Computed values

tetragonal NiAu₄Zn₃ (P4/mmm) / PBEsol / density of states N(E) averaged over approximately EF ± 0.4 eV 0.434 states/eV per atom
tetragonal IrCo₁₄Ni (P4/mmm), point defect Au(Co) (site 5 of 5), 1 in 28 / PBEsol / density of states N(E) averaged over approximately EF ± 0.4 eV 1.191 states/eV per atom / spin polarisation of the electronic states near the Fermi level -49.58 % / net spin magnetisation per cell 45.92 μ_B / highest spin magnetic moment among all atomic sites 1.782 μ_B
rhombohedral Y₈As₃PS₄ (R3̄m), neutral point defect v(S) (site 2 of 2), 32-atom cell / r²SCAN / density of states N(E) averaged over approximately EF ± 0.4 eV 0.332 states/eV per atom
triclinic Ba₈IrO₂ (P1̄), neutral point defect Oᵢ, 33-atom cell / r²SCAN (remark: doubtful: the average over energy may be far from the value at the Fermi level itself, and can even change the other way) / density of states N(E) averaged over approximately EF ± 0.4 eV 0.789 states/eV per atom